| crystal | space group | functional | RPA reaction energy for release of solid As [eV per As atom] |
|---|---|---|---|
| CuPt-ordered Ga0.5Al0.5As | - | the RPA on a reaction (on r2SCAN's orbitals) | 0.85 |
| KAs (potassium arsenide) | P2_12_12_1, no. 19 | the RPA on a reaction (on r2SCAN's orbitals) | 0.71 |